Ag4Al3 [I4mm] | mBEEF (remark: doubtful) | electronic DOS in a window of about ±0.2 eV centered on the Fermi energy: 0.380 states/eV per atom
C6H2Cl4 [P21/c] | PBEsol+D3(BJ) | calculated E_g^dir: 3.505 eV
Zn2CdHg4STe6 [Cm] | DFT (r2SCAN) (remark: doubtful: the gap is so narrow that the bands may be inverted) | hole effective mass (harmonic mean over directions): 0.072 mₑ
ordered Mg0.5Hg0.5Te [Pmn21], -0.75% uniaxial strain along [010] | hybrid DFT (HSE06) | cell length a: 4.618 Å | unit-cell parameter b: 9.110 Å | lattice constant c: 6.544 Å | density: 5.791 g/cc | mean distance to the closest neighbouring atom: 2.804 Å | smallest first-neighbour distance of mercury: 2.833 Å
YZnPTe [R-3m] | HSE06+D3(BJ) | calculated E_g^dir: 0.677 eV
CdFeIr2 [Fm-3m] | DFT-PBEsol | B_0: 231 GPa
Mg4Bi2O [I4/mmm] | SevenNet-0 (machine-learned potential) (remark: without LO-TO splitting) | highest-frequency Γ mode without LO–TO splitting: 370 cm-1
Tl2RuCl2Br4 [C2/m], -2.25% biaxial strain in the (010) plane | hybrid DFT (HSE06) | largest on-site spin moment: 1.615 μ_B
Ti3VO8 [Pm] | DFT-PBEsol | cell volume per atom: 16.3 Å³/atom
ordered SiS1.5Se0.5 [P1], P1 order | r2SCAN+D3(BJ) | ΔE relative to the Cm configuration: 0.065 meV per atom
Sr2CaLaNi8 [R3m], at 12 GPa | DFT (r2SCAN) | cell length a: 4.975 Å | lattice constant c: 24.41 Å | density: 7.843 g/cc | mean distance to the closest neighbouring atom: 2.613 Å | smallest first-neighbour distance of calcium: 2.892 Å | longest center-to-vertex distance in the Ca coordination polyhedron: 3.023 Å
Y2ScInN4 [Pmmm] | DFT-PBEsol | cell volume per atom: 13.2 Å³/atom
C12H12S4 [P21/c], at 2 GPa | DFT (LDA) | hole effective mass (harmonic mean over directions): 0.597 mₑ
Tl2LiMnH6 [P-3m1], at 4 GPa | DFT (LDA) | calculated band-gap energy: 0.00 eV
Rh4CuAl5 [P4/mmm] | rSCAN (remark: doubtful: it includes the strain energy of another functional's geometry) | heat of formation: -0.95 eV per atom
Zn2AgGaSe4 [Amm2] | MACE-MPA-0 (machine-learned potential) (remark: without LO-TO splitting) | highest-frequency Γ mode without LO–TO splitting: 239 cm-1